Calculated properties

- monoclinic HgSnS (010) (P21/m, No. 11), 9.9-Å-thick slab: GGA-PBEsol mean nearest-neighbour (NN) spacing 2.661 Å, z_max − z_min of the slab's atomic positions 7.901 Å, closest atom–atom distance 2.501 Å
- orthorhombic In2PAs (010) (Pmc21, No. 26), 14.6-Å-thick slab: HSE mean nearest-neighbour (NN) spacing 2.569 Å, z_max − z_min of the slab's atomic positions 12.80 Å, closest atom–atom distance 2.546 Å
- monoclinic Hf3TiS2Se6 (C2/m, No. 12), two-dimensional (2D) nanosheet, thickness 1 layer: HSE06+D3 mean nearest-neighbour (NN) spacing 2.568 Å, z_max − z_min of the atomic positions 3.265 Å, a 3.668 Å, unit-cell parameter b 12.67 Å
- Ca2SF2, (11-20) film, about 10 Å thick (on the ordered crystal's own axes), with Sr for the outermost Ca: GGA-PBEsol mean nearest-neighbour (NN) spacing 2.425 Å, z_max − z_min of the atomic positions 8.086 Å, distance from a substituted site to the nearest host atom in the film 2.335 Å